Calculated properties

* CuPt-ordered InGaSb2 (space group R3m): GGA-PBE D_calc 5.332 g/cm³, average nearest-neighbor distance 2.742 Å, a-axis lattice constant 4.548 Å, lattice parameter c 22.33 Å, mean distance d_avg of the 4 nearest atoms from the Sb site 2.788 Å